Computed values

Experiment gives TiO2 (anatase, I41/amd) a smallest direct gap of 3.5 eV. With r2SCAN, we obtain for tetragonal TiO2 (#137) a computed minimum direct band gap of 2.97 eV.

Calculations on CdGa4ON4 (P3m1) with DD-r2SCANH with spin-orbit coupling yield a computed bandgap energy of 2.28 eV.

Calculations on FeRhO3 (C2/m) with r2SCAN+U yield a volume per atom of 11.3 A^3/atom.

Calculations on monoclinic RuAsSe (#14) with HSE06 yield a computed minimum direct band gap of 2.05 eV.

Calculations on the (01-12) surface plane of rhombohedral MgPo (#166) with r2SCAN+rVV10 yield a surface energy per unit area of 0.47 J m⁻².

Calculations on the (11-1) surface plane of triclinic CsGe2Br5 (#1) with r2SCAN yield a surface energy per unit area of 0.09 J m⁻².

With HSE06, we obtain for rhombohedral YBiTe3 (#166) a computed bandgap energy of 1.03 eV.

With r2SCAN, we obtain for orthorhombic Zn3BeS4 (#31) a magnetic moment per atom of 0.00 μB/atom.

With r2SCAN+D4, we obtain for monoclinic Ge5S6 (#12) a computed Kane energy at the minimum direct band gap of 2.15 eV.

Calculations on trigonal Cs2Sc(HPO3)2F (#164) with HSE06 yield a computed minimum direct band gap of 6.66 eV.

With r2SCAN, we obtain for rhombohedral AlTi4Si2N8 (#166) a principal plasma energy ratio ħω_p,mid/ħω_p,max of 1, a solar absorptance α_s (flat surface) of 57 %, a visible light transmittance of a film 200 nm thick of 0.00 %, a plasmonic figure of merit −ε′/ε″ at 555 nm of 0.00, a reflectance at 555 nm of 32 % and a difference in reflectivity between polarization directions at a wavelength of 555 nm of 20 points.

Calculations on BeGe4Te5 (P3m1) with DD-RSH-CAM with spin-orbit coupling yield a computed bandgap energy of 0.72 eV.